DFT results

## Fe₃PtNi₄ (R3̄m, #166), +1.5% biaxial strain in the (0001) plane
MACE-MPA-0 (machine-learned potential) results
strain energy per atom: 5.728 meV atom⁻¹
mean biaxial stress (tension positive): 4.884 GPa

## SnSi₅ (P2₁/m, #11), +2% biaxial strain in the (001) plane, other dimensions held
GFN1-xTB (tight binding) results
strain energy per atom: 10.32 meV atom⁻¹
mean biaxial stress (tension positive): 3.342 GPa

## Co₄HfZrSi₄ (C2/m, #12), +3% uniaxial strain along [100]
MACE-MPA-0 (machine-learned potential) results
strain energy per atom: 7.541 meV atom⁻¹
σ (uniaxial, tension positive): 5.916 GPa

## Mn₃Co₃Sn₂ (Amm2, #38), -3% biaxial strain in the (001) plane
CHGNet 0.3.0 (machine-learned potential) results
strain energy per atom: 7.152 meV atom⁻¹
mean biaxial stress (tension positive): -2.467 GPa

## ε-Ag₃Sn, +0.8% biaxial strain in the (001) plane
PET-OMAD-S (machine-learned potential) results
strain energy per atom: 0.590 meV atom⁻¹
mean biaxial stress (tension positive): 0.582 GPa

## ZrTi3O8 (Cm), +0.8% biaxial strain in the (100) plane
LDA results
strain energy per atom: 1.351 meV atom⁻¹
mean biaxial stress (tension positive): 2.170 GPa

## tetragonal MgF₂, +1% biaxial strain in the (001) plane, other dimensions held
PET-MAD-S 1.6+D3(BJ) (machine-learned potential) results
strain energy per atom: 1.633 meV atom⁻¹
mean biaxial stress (tension positive): 2.373 GPa

## RbAuSe (Cmcm, #63), +4.5% biaxial strain in the (001) plane, other dimensions held
r2SCAN results
strain energy per atom: 12.65 meV atom⁻¹
mean biaxial stress (tension positive): 1.172 GPa